Computed values

Compound; Case; Theory; Remark; Defect diffusivity at 100 °C in charge state +1, as log10(D in cm²/s); Defect diffusivity at 200 °C in charge state +1, as log10(D in cm²/s); Defect diffusivity at 300 °C in charge state +1, as log10(D in cm²/s); Defect diffusivity at 400 °C in charge state +1, as log10(D in cm²/s)
low-density amorphous InGaZnO4 (mass density 5.53 g/cm³) containing an H_i defect; 168-atom supercell, sample 4; HISS + transition-state theory with r²SCAN prefactors; "a learned potential made the glass; the activation energy is too high, to judge by measurements; corrected for the glass's own relaxation"; -19.2; -15.5; -13.1; -11.4